compound	space group	method	result
ordered SnS0.5Te0.5	Pm	PBE	mass per unit volume 5.430 g/cm³; average nearest-neighbour interatomic distance 2.737 angstrom; a 4.620 angstrom; unit-cell edge length b 4.303 angstrom; lattice parameter c 6.502 angstrom; β (conventional cell) 110.0 deg
SbAlNAs	P3m1	MACE-MPA-0 (machine-learned potential)	ΔE_f 0.0 eV atom⁻¹